BiMnAlO<sub>5</sub> (Pbam, #55) by r2SCAN+U -> occupation n_3p per Al atom 0.6, DOS-weighted average of E − E<sub>VBM</sub> over occupied Al 3p states -4.66 eV, occupation n_2p per O atom 5.0, DOS-weighted average of E − E<sub>VBM</sub> over occupied O 2p states -3.64 eV
Ti<sub>6</sub>PdSe<sub>2</sub> (P-62m, #189) by DFT-r2SCAN -> occupation n_3d per Ti atom 3.0, occupied Ti 3d band centre relative to E<sub>F</sub> -1.64 eV, occupation n_4d per Pd atom 9.0, occupied Pd 4d band centre relative to E<sub>F</sub> -4.61 eV, occupation n_4p per Se atom 4.5, occupied Se 4p band centre relative to E<sub>F</sub> -5.88 eV
C<sub>6</sub>H<sub>8</sub>O<sub>4</sub>Zn (P-1, #2) by r2SCAN+rVV10 -> hole effective mass along a direction 20° from [1−10] 3.1 m_e, hole effective mass along a direction 33° from [110] 8.0 m_e, hole effective mass along a direction 13° from [101] 14 m_e
AlW<sub>3</sub>O<sub>8</sub> (P-1, #2) by r2SCAN+U -> m<sub>e</sub>* (DOS) 3.6 m_e, effective density of states in the conduction band at 300 K 1.7e+20 cm⁻³, E(next same-spin CB) − E(lowest CB) 0.20 eV, m<sub>h</sub> 7.3 m_e, m<sub>dh</sub>* 9.5 m_e, valence band effective density of states N<sub>v</sub> at 300 K 7.4e+20 cm⁻³
C10H12BN3O2 (Pc) by r2SCAN+rVV10 -> energy separation between the two highest valence bands 0.00 eV
Y<sub>4</sub>SnN<sub>3</sub> (P6<sub>3</sub>/mmc, #194) by DFT-r2SCAN -> imaginary dielectric function ε<sub>2</sub> (interband only) at 3 eV 5.8, imaginary dielectric function ε<sub>2</sub> (interband only) at 5 eV 6.7
ZrTiMoPd (F-43m) by DFT-r2SCAN -> computed bandgap energy 0.0 eV
C<sub>9</sub>H<sub>8</sub>N<sub>4</sub> (P2<sub>1</sub>, #4) by DFT-HSE06 -> computed bandgap energy 2.9 eV
Sm<sub>3</sub>Si<sub>6</sub>N<sub>11</sub> (P4bm, #100) by r2SCAN shifted to the HSE06 gap -> n<sub>o</sub>(589 nm) 2.24, refractive index n<sub>c</sub> at 589 nm 2.19
C<sub>2</sub>H<sub>2</sub>AgClN<sub>2</sub>S<sub>2</sub> (P2<sub>1</sub>2<sub>1</sub>2<sub>1</sub>, #19) by DFT-HSE06 -> computed bandgap energy 3.5 eV
Ca<sub>3</sub>Ag<sub>3</sub>Ga (C2/m, #12) by DFT-r2SCAN -> formation energy -0.3 eV atom⁻¹
BaAgF<sub>4</sub> (C2/c, #15) by r2SCAN shifted to the HSE06 gap -> refractive index at 589 nm nearly parallel to a* 1.68, index of refraction at 589 nm for light polarized 6° from the c-axis 1.70, real part of the refractive index for E ∥ b at 589 nm 1.73